DD-PBE0 on HSE06 geometries run on wurtzite AlN (P6₃mc), Be_Al–Y_Al complex, charge 0, spin 1/2, about C1 symmetry, nucleus: Al with 4 N at 1.84 to 1.94 Å, 1.94 Å from the atom with the most spin (remark: the isotropic part lacks core polarization) finished: ²⁷Al isotropic hyperfine coupling constant = -19.1 MHz, ²⁷Al anisotropic hyperfine constant b (A∥ = a + 2b) = 0.75 MHz
PBEsol on HSE06 geometries run on alpha-Al₂O₃ (R3̄c), Mg_Al–Zr_Al complex, charge -1, spin 1/2, about C1 symmetry, nucleus: Al with 6 O at 1.84 to 2.01 Å, 3.52 Å from the atom with the most spin (remark: the isotropic part lacks core polarization) finished: ²⁷Al isotropic hyperfine coupling constant = 27.7 MHz, ²⁷Al anisotropic hyperfine constant b (A∥ = a + 2b) = 1.45 MHz